Calculated properties

When LiZn2AlTe4 [I-42m] is calculated with r2SCAN+rVV10, the density is 4.88 g/cm³, the energy above competing phases is 8 meV/atom and the cohesive energy is 3.02 eV/atom.
We ran G0W0 from HSE06 on AgCrF3 [C2/c] (start: HSE06) and found that its band gap by G0W0 from HSE06 is 2.19 eV, its least direct gap within one spin by G0W0 from HSE06 is 2.34 eV, its splitting of the conduction edge between the spins by G0W0 from HSE06 is 0.00 eV and its splitting of the valence edge between the spins by G0W0 from HSE06 is 0.00 eV.
When MgMn2Ni3Si3 [Pnma] is calculated with r2SCAN, the calculated band gap is 0.00 eV.
When MnRuBr6 [P312] is calculated with r2SCAN+U+rVV10, the density is 4.79 g/cm³, the energy above competing phases is -2 meV/atom and the states at Fermi level is 0.26 per eV per atom.
We ran PBE on CsCaScTe3 [Cmcm] and found that its volume is 42.1 Å³/atom.
We ran HSE06 on TlMgCl3 [Pm-3m] and found that its calculated least direct gap is 5.33 eV.
We ran r2SCAN on Li4SiO3(O2) [P21/m] and found that its volume is 9.3 Å³/atom.
When NiAl(BO3)(CO3) [R-3] is calculated with r2SCAN (remark: the magnetic order is undecided), the largest atomic moment is 1.69 μB, the magnetisation is 0.00 T and the lead of parallel spins over the best other order is 0.0 meV per magnetic atom.
When EuOsB4 [Cmmm] is calculated with r2SCAN, the volume is 10.5 Å³/atom.
When CaIn2AsP [P-3m1] is calculated with r2SCAN+rVV10, the volume is 25.5 Å³/atom.
When NbMn2Co4Si [P4/mmm] (transition: Curie) is calculated with PBE linear response, mean field, the mean-field Curie temperature by linear response is 1264 K.
When FeZnSb [F-43m] is calculated with r2SCAN, the energy of formation is 0.12 eV/atom.
We ran r2SCAN+D4 on P4S5I2 [P1] and found that its volume is 30.4 Å³/atom.
We ran r2SCAN on Cs2NiO2 [I4/mmm] (species: O2) and found that its energy to give off O2 is 6.17 eV per molecule and its mass that the first step gives off as O2 is 3.0 %.
We ran r2SCAN+U on Rb2CuNiF6 [P4/mbm] and found that its largest altermagnetic splitting is 0.20 eV, its mean altermagnetic splitting is 0.047 eV and its lead of the best altermagnetic order over the best other is 3.8 meV per magnetic atom.
When HgSe [Cmcm] is calculated with HSE06, the calculated band gap is 1.92 eV. As measured, HgSe (F-43m) has a band gap of 0.0 eV (zero-gap material).